Simulation summary

With PBE, we obtain for a (100) slab of Mo5W [P2/m] (5.4 Å film) (remark: doubtful: it includes the strain energy of another functional's geometry) a surface energy of 3.2 J/m2.
With PW91, we obtain for a (100) slab of Al3Ga2Sb5 [C2] (4.9 Å film) (remark: doubtful: it includes the strain energy of another functional's geometry) a surface energy of 0.8 J/m2.
With PBEsol, we obtain for a (010) slab of NiFe3 [Cmmm] (7.8 Å film) a surface energy of 2.6 J/m2.
Calculations on a (010) slab of TaTiSi4 [Amm2] (7.1 Å film) with PBEsol yield a surface energy of 2.0 J/m2.
Calculations on a (001) slab of B1 AgCl (10.9 Å film) with PBE (remark: doubtful: it includes the strain energy of another functional's geometry) yield a surface energy of 0.1 J/m2.
Calculations on the (110) surface of B2 CoAl [Pm-3m] (10.0 Å film) with r²SCAN (remark: doubtful: it includes the strain energy of another functional's geometry) yield a surface energy of 2.4 J/m2.
With r²SCAN+D3(BJ), we obtain for a (010) slab of monoclinic CuF2 [P21/c] (9.3 Å film) (remark: doubtful: it includes the strain energy of another functional's geometry) a surface energy of 0.8 J/m2.
With PBE, we obtain for a (11-20) slab of LuKF4 [R-3m] (3.9 Å film) a surface energy of 0.2 J/m2.
With PBEsol, we obtain for a (100) slab of SnSiO4 [Pmn21] (6.0 Å film) (remark: doubtful: it includes the strain energy of another functional's geometry) a surface energy of 1.3 J/m2.
Calculations on the (100) surface of Th2CoN3 [Immm] (5.3 Å film) with PBEsol yield a surface energy of 2.5 J/m2.
Calculations on a (100) slab of AlGa2P3 [Imm2] (11.7 Å film) with r²SCAN+D3(BJ) yield a surface energy of 1.1 J/m2.
Calculations on a (100) slab of Ga3AsSb2 [I-4m2] (8.5 Å film) with PET-OMat-S (machine-learned potential) yield a surface energy of 0.4 J/m2.
Calculations on a (100) slab of In2Sc3N5 [C2/m] (4.6 Å film) with PBEsol yield a surface energy of 2.4 J/m2.
Calculations on the (001) surface of orthorhombic PtSi [Pnma] (14.8 Å film) with PBEsol yield a surface energy of 1.7 J/m2.
With LDA, we obtain for a (001) slab of NbTi2N3 [I4/mmm] (12.8 Å film) (remark: doubtful: it includes the strain energy of another functional's geometry) a surface energy of 2.0 J/m2.
With PET-OMAD-S (machine-learned potential), we obtain for a (001) slab of Pt (9.8 Å film) a surface energy of 2.1 J/m2. As measured, Pt (Fm-3m) has a mean surface energy of 2.28 J/m² (at the melting point).